According to rev-vdW-DF2, the band of the Si-H stretch of SiH bonded to three Si (one mode per cell) at the reacting site after the step H2O(g) → OH* + H* (at the two atoms of one dimer (bare Si and bare Ge)) on Si(001)-2×1 with adsorbed H on all spectator sites (2.4 nm² supercell) (remark: the product may have lower forms) has a harmonic vibrational frequency of 2060 1/cm.

At the r2SCAN+rVV10 level, the band of the Hf-N stretch of N bonded to two C and Hf (mixed with the skeletal bend at N bonded to two C and Hf; symmetric N-C stretch of CH3 bonded to N; one mode per cell) at the reacting site before the step O-Hf(C5H5)(NMe2)(OH)* + H2O → O-Hf(C5H5)(OH)2* + HNMe2 (earlier: HfCp(NMe2)3 binds at O-H and loses NMe2 as HNMe2, then H2O replaces the grafted group's NMe2 with OH, releasing HNMe2) on α-cristobalite SiO<sub>2</sub>(101) with a single-silanol density of 4.9 nm⁻² (1.6 nm² supercell) (remark: such values missed their lab check in r2SCAN+rVV10) shows a harmonic vibrational frequency of 540 1/cm and a harmonic frequency with H replaced by D of 473 1/cm.

At the rev-vdW-DF2 level, the band of the symmetric Mo-C stretch of CH bonded to two C and three Mo (mixed with the Mo-C stretch of C bonded to three C and Mo; one mode per cell) at the reacting site after the step Pt(MeCp)Me3 → Pt(MeCp)Me2* + Me* on bare Mo(110) (1.1 nm² cell) (remark: such values missed their lab check in r2SCAN+rVV10; other bonds also changed, which the equation doesn't show; the product may have lower forms) shows a harmonic vibrational frequency of 340 1/cm.

At the GGA-PBEsol level, the band of the Hf-O stretch of OH bonded to three Hf (the lower in wavenumber of 2 such; one mode per cell) at the reacting site before the step O-H* + O-HfCl3* → (O)2HfCl2* + HCl (earlier: HfCl4 binds at O-H and loses Cl as HCl; one surface proton had also moved) on HfO<sub>2</sub>(001) (monoclinic, hydroxylated, 7.6 bridging OH/nm²) (1.1 nm² supercell) (remark: such values missed their lab check in r2SCAN+rVV10; less sure, as it couples to atoms that were held) shows a harmonic vibrational frequency of 392 1/cm.

According to RPBE at r2SCAN's lattice, a nearest-neighbor V<sub>Sn</sub>–H<sub>i</sub> pair in α-tin monoxide (charge -1, C1 but nearly Cs symmetry, local vibrational mode: the 2nd highest of 3, a bend or wag of H across its bond to O) has a harmonic frequency of 792 1/cm.

At the r2SCAN+rVV10 level, the band of the Zr-O stretch of O bonded to Mo and Zr (mixed with the antisymmetric Zr-O stretch of O bonded to Mo and three Zr; Mo-O stretch of O bonded to Mo and three Zr; one mode per cell) at the reacting site after the step O-H* + MoO2Cl2 → O-MoO2Cl* + HCl on ZrO<sub>2</sub>(-111) (monoclinic, hydroxylated, 4.5 bridging OH/nm²) (1.3 nm² supercell) (remark: such values missed their lab check in r2SCAN+rVV10; the product may have lower forms; less sure, as it couples to atoms that were held) shows a harmonic vibrational frequency of 496 1/cm and a harmonic frequency with H replaced by D of 498 1/cm.

According to rev-vdW-DF2, the band of the skeletal bend at CH bonded to two C (mixed with the C-C stretch of CH bonded to two C; skeletal bend at C bonded to two C and Si; the 2nd highest in wavenumber of 4 such; one mode per cell) at the reacting site after the step O-H* + SiPh(OMe)3 → O-SiPh(OMe)2* + MeOH on surface-hydroxylated α-Al<sub>2</sub>O<sub>3</sub>(0001) with bridge-bonded OH at an areal density of 15.3 nm⁻² (1.4 nm² supercell) (remark: such values missed their lab check in r2SCAN+rVV10; the product may have lower forms) has a harmonic vibrational frequency of 991 1/cm.

At the GGA-PBEsol level, the band of the antisymmetric deformation of CH3 bonded to Si (mixed with the umbrella of CH3 bonded to N; 6 modes per cell) at the reacting site after the step SiMe3(NMe2) → SiMe3* + NMe2* on bare (010) surface of β-Ga<sub>2</sub>O<sub>3</sub> (1.4 nm² supercell) (remark: such values missed their lab check in r2SCAN+rVV10; the product may have lower forms) shows an ω<sub>harm</sub> (intensity-weighted mean) of 1386 1/cm.

According to rev-vdW-DF2, the band of the bend of NH bonded to Al and Hf (mixed with the antisymmetric Al-N stretch of NH bonded to three Al; the lower in wavenumber of 2 such; one mode per cell) at the reacting site before the step N-H* + N-Hf(NH2)3* → (N)2Hf(NH2)2* + NH3 (earlier: HfCl4 binds at N-H and loses Cl as HCl, then NH3 replaces the grafted group's Cl with NH2, releasing HCl (three times)) on AlN(10-10) passivated with one NH<sub>2</sub> group on every outermost Al and one H atom on every outermost N (0.9 nm² supercell) (remark: less sure, as it couples to atoms that were held) has a harmonic vibrational frequency of 654 1/cm.

According to rev-vdW-DF2, the band of the C-H stretch of CH3 bonded to two Si (the highest in wavenumber of 3 such; one mode per cell) at the reacting site after the step SiMe3(NMe2) → SiMe3* + NMe2* on bare (0001) surface of β-Si<sub>3</sub>N<sub>4</sub> (1.5 nm² supercell) (remark: such values missed their lab check in r2SCAN+rVV10; the product may have lower forms) has a harmonic vibrational frequency of 3047 1/cm.

According to GGA-PBEsol, the band of the bend of CH bonded to two C and Ru (mixed with the C-C stretch of CH bonded to two C and Ru; the highest in wavenumber of 7 such; 2 modes per cell) at the reacting site after the step RuCp2 → Ru(C5H5)* + C5H5* on bare ruthenium (0001) substrate (1.0 nm² supercell) (remark: such values missed their lab check in r2SCAN+rVV10; the product may have lower forms) has an ω<sub>harm</sub> (intensity-weighted mean) of 1401 1/cm.

According to RPBE at r2SCAN's lattice, a nearest-neighbor V<sub>In</sub>–H<sub>i</sub> pair in CuAu-I ordered In<sub>0.5</sub>Ga<sub>0.5</sub>As (In and Ga in alternate (001) planes (the real alloy is mostly random), charge -1, Cs symmetry, local vibrational mode: the 3rd highest of 3, a bend or wag of H across its bond to As) has a harmonic frequency calculated in the 64-atom host supercell with one k-point of 502 1/cm.

According to GGA-PBEsol, the band of the antisymmetric Hf-Cl stretch of Cl bonded to Hf (mixed with the skeletal bend at Ga bonded to four N; one mode per cell) at the reacting site after the step N-H* + HfCl4 → N-HfCl3* + HCl on GaN(10-10) passivated with one NH<sub>2</sub> group on every outermost Ga and one H atom on every outermost N (1.0 nm² supercell) (remark: the product may have lower forms; less sure, as it couples to atoms that were held) has a harmonic vibrational frequency of 306 1/cm.

At the rev-vdW-DF2 level, the band of the O-H stretch of weakly hydrogen-bonded OH bonded to Ga (one mode per cell) at the reacting site before the step O-GaMe2* + H2O → O-GaMe(OH)* + CH4 (earlier: GaMe3 binds at O-H and loses Me as CH4) on amorphous InGaZnO<sub>4</sub> with 6.9 OH/nm² (1.2 nm² supercell) (remark: such values missed their lab check in r2SCAN+rVV10; one small patch, and a learned potential made the glass) shows a harmonic vibrational frequency of 3653 1/cm.

At the GGA-PBEsol level, the band of the antisymmetric Sn-O stretch of O bonded to Mo and three Sn (mixed with the Sn-O stretch of O bonded to Mo and Sn; the lower in wavenumber of 2 such; one mode per cell) at the reacting site after the step MoO2Cl2 → MoO2Cl* + Cl* on bare rutile SnO2(110) (1.3 nm² cell) (remark: such values missed their lab check in r2SCAN+rVV10; the product may have lower forms) shows a harmonic vibrational frequency of 514 1/cm.

At the rev-vdW-DF2 level, the band of the C-H stretch of CH3 bonded to O (the highest in wavenumber of 3 such; one mode per cell) at the reacting site before the step OMe* + H* → MeOH (earlier: MeOH dissociates at a bond to H) on bare iridium (111) substrate (1.0 nm² supercell) (remark: such values missed their lab check in r2SCAN+rVV10) shows a harmonic vibrational frequency of 2952 1/cm.

At the HSE06 at r2SCAN's lattice level, N on O's site next to Y on Zr's site in HfZrO4 (space group Pc) (polar orthorhombic phase, Hf and Zr in alternate (001) planes, charge +2, at a 3-fold site of O, C1 symmetry, local vibrational mode: the only one) (remark: its lab check passed, but had no case like this; the structure may be metastable in r2SCAN) shows a harmonic frequency of 998 1/cm.

According to r2SCAN+rVV10, a gain peak (mostly the antisymmetric deformation of CH3 bonded to Si) in the infrared difference spectrum (after less before, reacting groups only, field normal to the surface, 20 cm-1 line width) of the step SiH3CH3(g) → SiH2CH3* + H* (at the two atoms of one dimer (bare Si and bare Si)) on 2×1 reconstruction of clean Si<sub>0.25</sub>Ge<sub>0.75</sub>(001) (2.5 nm² supercell) (remark: the product may have lower forms) has a harmonic vibrational frequency of 1443 1/cm.

According to HSE06 at r2SCAN's lattice, N on O's site next to P on Si's site in HfSiO4 (space group I41/amd) (charge +1, Cs symmetry, local vibrational mode: the only one) (remark: its lab check passed, but had no case like this; may lie within the host's longitudinal optical band) has a harmonic frequency of 1145 1/cm.

At the HSE level, a nearest-neighbor C<sub>S</sub>–Se<sub>S</sub> pair in molybdenite (molybdenum disulfide) (space group P6<sub>3</sub>/mmc) (2H polytype, at the measured lattice, charge 0, C3v symmetry, local vibrational mode: the highest of 3, 2-fold degenerate) shows a harmonic frequency of 643 1/cm.

At the HSE06 at r2SCAN's lattice level, N on O's site next to a vacancy of Y in cubic Y2O3 (space group Ia-3) (charge +4, C1 symmetry, local vibrational mode: the 3rd highest of 6, mostly of atoms other than the defect's N) (remark: its lab check passed, but had no case like this) shows a harmonic frequency of 1137 1/cm.

According to r²SCAN, a nearest-neighbor Al<sub>La</sub>–H<sub>i</sub> pair in A-type lanthanum oxide (charge -1, Cs symmetry, local vibrational mode: the highest of 7) has a harmonic frequency of 1058 1/cm, a harmonic frequency calculated in the 70-atom host supercell with one k-point of 1065 1/cm and a harmonic wavenumber with deuterium substituted for the hydrogen atom of the defect of 763 1/cm.

According to r²SCAN, a nearest-neighbor P<sub>Ge</sub>–O<sub>i</sub> pair in zinc-blende Si<sub>0.5</sub>Ge<sub>0.5</sub> (an ordered alloy, charge -1, C2v symmetry, local vibrational mode: the 7th highest of 8, in a phonon gap) (remark: its lab check passed, but had no case like this) has a harmonic frequency of 270 1/cm and an ω<sub>harm</sub> (¹⁶O→¹⁸O at defect O) of 269 1/cm.

At the GGA-PBEsol level, the band of the rock of SH2 bonded to Zn (mixed with the wag of SH2 bonded to Zn; 3 modes per cell) at the reacting site before the step S-H* + SiMe3(NMe2) → S-SiMe3* + HNMe2 on ZB ZnS(110) at a coverage of 1 H<sub>2</sub>S per top-layer Zn (2/3 as H<sub>2</sub>S*, 1/3 as SH* + H*) (1.2 nm² supercell) shows an ω<sub>harm</sub> (intensity-weighted mean) of 631 1/cm.

According to r²SCAN, P on In's site next to interstitial H in zinc-blende InP (space group F-43m) (charge +1, C3v symmetry, local vibrational mode: the 7th highest of 9 found about its light atoms, mostly of atoms other than the defect's H and P, in a phonon gap) (remark: its lab check passed, but had no case like this; further local modes may be missing) has a harmonic frequency of 260 1/cm.

According to rev-vdW-DF2, the band of the Mo-O stretch of O bonded to Ge and Mo (one mode per cell) at the reacting site after the step MoO2Cl2 → MoO2Cl* + Cl* on pristine Ge(100) in the p(2×2) asymmetric-dimer structure (1.3 nm² supercell) (remark: the product may have lower forms) has a harmonic vibrational frequency of 668 1/cm.